Calculated properties

isolated slab of 4 cation layers cleaved from bulk rutile TiO2 (P42/mnm) along the (110) plane, 2×1 supercell, 5 H2O adsorbed on each surface per 38 Å² cell by LDA on r2SCAN+rVV10 geometries (remark: not checked against measurements; some molecules are loosely bound and turn easily; sensitive to the arrangement of H) => abs(E_vac(top face) − E_vac(bottom face)) 0.00 eV
antipolar o-ZrO2 (100) film (Pbca, freestanding, 6 cation layers thick), 2 O replaced with 2 NH per face per 27 Å² surface unit cell, indices based on a 10.1 × 5.3 × 5.1 Å unit cell by HSE06 on r2SCAN+rVV10 geometries (remark: not checked against measurements; sensitive to the arrangement of H) => abs(E_vac(top face) − E_vac(bottom face)) 0.00 eV, ionisation energy minus that of the adsorbate-free film (taken from the bulk valence band edge, mean of both sides) -1.54 eV
free-standing HfO2 slab (parent phase: monoclinic P21/c, orientation: (-111), cation layers: 5), each surface carrying 1 added H2O per 44 Å² by r2SCAN on r2SCAN+rVV10 geometries (remark: not checked against measurements; sensitive to the arrangement of H) => abs(E_vac(top face) − E_vac(bottom face)) 0.00 eV
unsupported (010) nanosheet comprising 6 cationic layers of orthorhombic Pca21-Hf0.5Zr0.5O2, 2 NH3 adsorbed for every 27 Å² of each face, alternately stacked Hf and Zr planes, polar direction parallel to c by r2SCAN on r2SCAN+rVV10 geometries (remark: not checked against measurements; sensitive to the arrangement of H) => abs(E_vac(top face) − E_vac(bottom face)) 0.00 eV